DFT results

We ran DFT-PBEsol on Ir/Ir(111), single adatom at a B-type step with alternating Ir and Ru edge atoms (remark: the same calculation in r2SCAN+rVV10 missed its lab check on barriers; the added element's arrangement is assumed) and found that its Ed on the upper terrace (hop mechanism) is 0.432 eV, its Ed for hopping along the lower side of the step edge is 0.953 eV, its step-down diffusion barrier via the hopping mechanism, relative to the upper-edge site is 0.379 eV, its Ehrlich–Schwoebel barrier for hopping (step-descent saddle energy minus terrace saddle energy) is -0.336 eV, its downhill exchange barrier at the step, from the upper edge is 0.543 eV and its ES barrier for descent by exchange, E_saddle(step) − E_saddle(terrace) is -0.172 eV.
When a single Ta adatom at a close-packed step of Mo(110) is calculated with RPBE (remark: the same calculation in r2SCAN+rVV10 missed its lab check on barriers), the Ed on the upper terrace (hop mechanism) is 0.527 eV, the Ed for hopping along the lower side of the step edge is 0.608 eV, the step-down diffusion barrier via the hopping mechanism, relative to the upper-edge site is 1.595 eV, the Ehrlich–Schwoebel barrier for hopping (step-descent saddle energy minus terrace saddle energy) is 1.463 eV, the downhill exchange barrier at the step, from the upper edge is 0.681 eV and the ES barrier for descent by exchange, E_saddle(step) − E_saddle(terrace) is 0.548 eV.
When a single Ru adatom at a B step (with a triangular microfacet), with W in every third site of its edge, of Ru(0001) is calculated with RPBE (remark: the same calculation in r2SCAN+rVV10 missed its lab check on barriers; the added element's arrangement is assumed), the Ed on the upper terrace (hop mechanism) is 0.674 eV, the Ed for hopping along the lower side of the step edge is 0.712 eV, the step-down diffusion barrier via the hopping mechanism, relative to the upper-edge site is 0.588 eV, the Ehrlich–Schwoebel barrier for hopping (step-descent saddle energy minus terrace saddle energy) is -0.165 eV, the downhill exchange barrier at the step, from the upper edge is 0.868 eV and the ES barrier for descent by exchange, E_saddle(step) − E_saddle(terrace) is 0.115 eV.
We ran r2SCAN+rVV10 on an isolated Ru adatom at the B-type step (triangular microfacet) on Cu(111) (remark: this method missed its lab check on barriers; the adatom is metastable, as it's lower once it enters or rearranges the surface) and found that its Ed on the upper terrace (hop mechanism) is 0.011 eV, its Ed for hopping along the lower side of the step edge is 0.481 eV, its step-down diffusion barrier via the hopping mechanism, relative to the upper-edge site is 0.805 eV, its Ehrlich–Schwoebel barrier for hopping (step-descent saddle energy minus terrace saddle energy) is 0.775 eV, its downhill exchange barrier at the step, from the upper edge is 0.030 eV and its ES barrier for descent by exchange, E_saddle(step) − E_saddle(terrace) is 0.000 eV.
When a single Co adatom at a B step (with a triangular microfacet) of Rh(111) is calculated with RPBE (remark: the same calculation in r2SCAN+rVV10 missed its lab check on barriers), the Ed on the upper terrace (hop mechanism) is 0.191 eV, the Ed for hopping along the lower side of the step edge is 0.347 eV, the step-down diffusion barrier via the hopping mechanism, relative to the upper-edge site is 0.489 eV, the Ehrlich–Schwoebel barrier for hopping (step-descent saddle energy minus terrace saddle energy) is 0.370 eV, the downhill exchange barrier at the step, from the upper edge is 0.350 eV and the ES barrier for descent by exchange, E_saddle(step) − E_saddle(terrace) is 0.230 eV.